First-principles data

H at the symmetric (10-12)[1-210] tilt GB in Ru (hcp), 1.46 solute atoms/nm² / DFT-PBEsol (remark: the same calculation in r2SCAN missed its lab check) / impurity segregation energy at its preferred segregation site, relative to its preferred site in bulk ruthenium (negative if bound): -0.11 eV
nickel monosilicide (NiSi) (space group Pnma), substitutional Pd impurity at the Ni site, element-rich limits at μi = μi(pure element) or where a vacancy formation energy reaches zero, other compounds neglected / PBEsol on r²SCAN geometries (remark: not checked against measurements) / Pd impurity formation energy in the Ni-rich limit, referenced to bulk Pd: 0.22 eV / Pd impurity formation energy in the Si-rich limit, referenced to bulk Pd: -0.96 eV
diamond cubic Si (space group Fd-3m), As on Si's site next to a vacancy of Si, in its lowest form at each charge / DFT-HSE06 (remark: the spin is unsure; it may have changed its form) / ε(0/-1) − E_VBM at -2% (001) biaxial strain, lowest-energy orientation: 0.682 eV / CTL (0/-1) from the valence band edge at -1% strain, [110] uniaxial loading, most favourable orientation: 0.719 eV
amorphous SiO2 with 4.1 OH/nm², reaction Ru(C6H6)(chd) → Ru(C6H6)* + chd (Ru(C6H6)(chd) = (benzene)(1,3-cyclohexadiene)ruthenium) at a full inhibitor layer of acetic acid (bound by AcOH + OH* → C2H3O2* + H2O; 3.4 per nm²), 1.45 nm² supercell / r²SCAN+rVV10 (remark: not checked against measurements; from a constrained structure, not a true saddle; one patch of a glass that a learned potential made; the constraint may raise the top; the products lie above the transition state; the slab has a lower form) / saddle-point energy relative to the isolated reactants: 2.28 eV / increase in TS energy caused by the inhibitor, relative to the uninhibited surface, each at its best site: 1.67 eV
Mo(110) slab with a p(2×1) array of O adatoms in threefold-coordinated hollows (½ monolayer), N atom (in C2H8NSi; bonded to 2 C and Si, and to Mo of the surface) of reacted SiH3(NMe2) (split into C2H8NSi (on Mo and O) and H (on Mo)), adsorbed at an areal density of 0.89/nm² / RPBE ΔSCF on r²SCAN+rVV10 geometries (remark: its lab check passed, but had no case like this; other products may be lower) / Fermi-referenced N 1s XPS binding energy calibrated to a single measured peak: 399.28 eV
otherwise H-covered Si0.75Ge0.25(001)-2×1, strained to the lattice of Si (−1.0%), reaction SiH2Cl2(g) → SiH2Cl* + Cl* (dissociative adsorption) at the two atoms of one dimer (bare Si and bare Si), 2.36 nm² cell / r²SCAN+rVV10 (remark: this method missed its lab check on barriers; one random arrangement of the alloy) / activation energy from the adsorbed state: 0.06 eV / energy of the transition state above the separated reactants: -0.32 eV / reverse barrier: 2.06 eV / overall energy barrier (largest rise from any state to a later one): 0.06 eV
gaseous SiMe3⁻, singlet, anion of: trimethylsilyl radical / ωB97X-D3(BJ) / zero-point energy EZP: 2.944 eV
Au adatom on free-standing 1L 1H-WS2 with one V_W point defect / RPBE on r²SCAN+rVV10 geometries (remark: the same calculation in r2SCAN+rVV10 missed its lab check; may not be converged) / relative energy of the permeation transition state (reference: isolated atom): -1.79 eV / energy relative to an adatom on the pristine sheet at the transition state for passing through: -1.54 eV